First-principles data

## VSi2 in P6222, B migration by the interstitial mechanism, in the fastest direction, along [001], under 1 bar each of B2H6 and H2, as if the solution stayed dilute and no compound formed
r²SCAN + harmonic transition-state theory results
remark: not checked against measurements; reaching this path from the most stable site may cost more; beyond the dilute limit, so only a formal value
log10 permeability in atoms/(m·s) at 800 °C: 10.6